DFT results

crystal  symmetry  case  theory  remark  result
Pt₃SnTe₈  P-3m1  -1% isotropic strain within the (0001) plane  SG4  -  density of states within about 0.4 eV of the Fermi level 0.417 states/eV per atom
Co₂PtSc  P4/mmm  spiral magnetic structure, 90° turn angle  LDA  -  density of states within about 0.4 eV of the Fermi level 1.397 states/eV per atom; largest spin moment on one atom 0.782 μB; energy relative to the parallel start 12.77 meV per Co atom
Hf2TiWNi2Si6  Cm  -  MS0  doubtful: the average over energy may be far from the value at the Fermi level itself, and can even change the other way  density of states within about 0.4 eV of the Fermi level 0.519 states/eV per atom
GaAu₃  R3  -  LDA  -  density of states within about 0.4 eV of the Fermi level 0.242 states/eV per atom
Ge₃Si₂C  P3m1  -1% isotropic strain within the (10-10) plane  GFN1-xTB (tight binding)  -  density of states within about 0.4 eV of the Fermi level 0.201 states/eV per atom; energy relative to the unstrained cell 1.587 meV/atom; mean in-plane stress, positive in tension -1.211 GPa
SnAu₄GeSb₂  Cmmm  -  HSE06  -  density of states within about 0.4 eV of the Fermi level 0.381 states/eV per atom
La₂SbSe  Fd-3m  -  PBEsol  -  density of states within about 0.4 eV of the Fermi level 0.432 states/eV per atom; energy relative to the P4/mmm order -19.59 meV/atom
NbVO₄  Cmm2  parallel spins  LDA+U  doubtful: the cell isn't fully relaxed  density of states within about 0.4 eV of the Fermi level 0.342 states/eV per atom; spin polarisation near the Fermi level 79.34 %; largest spin moment on one atom 1.723 μB
WTi₂Si₃C₆  P3m1  lattice fixed to that of Hf₂WSi₃C₆  HSE06  -  density of states within about 0.4 eV of the Fermi level 0.164 states/eV per atom
Pd2AuSn  Pmmm  on the lattice of Pd2CuSn  TPSS  -  density of states within about 0.4 eV of the Fermi level 0.465 states/eV per atom
CoOF  P4₁2₁2  -  r2SCAN  not the ground state  density of states within about 0.4 eV of the Fermi level 0.323 states/eV per atom; spin polarisation near the Fermi level -35.26 %; largest spin moment on one atom 1.767 μB
Ni₇Fe₆Pt  P4/mmm  external pressure of 3 GPa  r2SCAN  -  density of states within about 0.4 eV of the Fermi level 0.725 states/eV per atom; spin polarisation near the Fermi level -56.70 %; largest spin moment on one atom 2.954 μB
Al₂GaFe₅  P4/mmm  -  OFR2  -  density of states within about 0.4 eV of the Fermi level 1.022 states/eV per atom; spin polarisation near the Fermi level -36.04 %; largest spin moment on one atom 2.302 μB
C₂₀H₁₆Br₄FeS₈Se₈  P-1  -1.6% isotropic strain within the (010) plane  rVV10  -  density of states within about 0.4 eV of the Fermi level 0.124 states/eV per atom; spin polarisation near the Fermi level -41.94 %; largest spin moment on one atom 3.589 μB; energy relative to the unstrained cell 0.661 meV/atom; mean in-plane stress, positive in tension -0.412 GPa
Al₉Co₂Sr  P6/mmm  -  PBEsol  -  density of states within about 0.4 eV of the Fermi level 0.206 states/eV per atom
InNiSr  Pnma  lattice fixed to that of SrPtIn  HSE06  -  density of states within about 0.4 eV of the Fermi level 0.512 states/eV per atom